* cubic LiBi$_3$O$_5$ (I23, cubic): PBEsol computed band gap 2.01 eV
* orthorhombic Na$_2$ZnH$_2$Te (Cmc2$_1$, orthorhombic): r2SCAN+rVV10 volume 17.5 Å³ per atom
* monoclinic Cu$_{16}$Cd$_8$GeSi$_8$Te$_7$S$_{24}$ (Cm, monoclinic), (001) slab: r2SCAN (remark: may be polar) surface energy 0.64 J/m²
* orthorhombic perovskite CaHfO$_3$, ion: Mn2+: r2SCAN+U, scaled to measurement energy of Mn²⁺'s emission from r2SCAN+U 2.02 eV
* monoclinic Na$_4$CuCl$_5$ (C2/m, monoclinic): r2SCAN bulk modulus 21 GPa
* monoclinic Cu$_2$ZnSiTeSe$_3$ (Cm, monoclinic): r2SCAN energy of formation -0.41 eV per atom
* hexagonal Zr$_2$CN (P6$_3$/mmc, hexagonal): r2SCAN shear modulus 123 GPa, Young's modulus 314 GPa
* tetragonal HfZr$_2$Ni$_2$ (P4/mbm, tetragonal): r2SCAN computed band gap 0.00 eV